{"compound": "LaSc5Zn4", "space_group": "P4/mmm", "system": "(110) surface, 9.4 Å film", "method": "BEEF-vdW", "theoretical band gap [eV]": 0.0}
{"compound": "Hf₃Pd₂NiGaAl₂", "space_group": "Amm2", "system": "(010) face, 12.2 Å film", "method": "mBEEF", "theoretical band gap [eV]": 0.0}
{"compound": "NiIn6Bi2", "space_group": "P-62m", "system": "(10-10) surface, 13.8 Å film", "method": "HISS", "theoretical band gap [eV]": 0.0}
{"compound": "Sr₂CoTcO₆", "space_group": "I4/m", "system": "(100) face, 5.5 Å film", "method": "HSE06", "remark": "not the ground state", "theoretical band gap [eV]": 1.6}
{"compound": "Al₂Se₃", "system": "slab model of the (110) surface, about 7 Å thick, with Te for the outermost Se", "method": "HSE06", "theoretical band gap [eV]": 2.6}
{"compound": "Zr₂Nb₂C₃", "space_group": "R3̄m", "system": "(112̄0) face, 6.4 Å film", "method": "HSE06", "theoretical band gap [eV]": 0.0}
{"compound": "BaCa₃Zn₄Sn₄", "space_group": "C2/m", "method": "optB88-vdW", "theoretical band gap [eV]": 0.0}
{"compound": "MgCdSc₃Ag", "space_group": "I4/mmm", "method": "OFR2", "theoretical band gap [eV]": 0.0}
{"compound": "Y₄PdZn₂Al", "space_group": "R3̄m", "method": "SOGGA", "theoretical band gap [eV]": 0.0}
{"compound": "MoRu₃", "space_group": "Cmcm", "method": "HISS", "theoretical band gap [eV]": 0.0}
{"compound": "Zn4CdIn3Ga4", "space_group": "I4mm", "method": "LDA", "theoretical band gap [eV]": 0.0}
{"compound": "Sr₂Cu₂HfSe₅", "space_group": "C2/m", "method": "optPBE-vdW", "remark": "doubtful: the gap is so narrow that the bands may be crossed or inverted", "theoretical band gap [eV]": 0.1}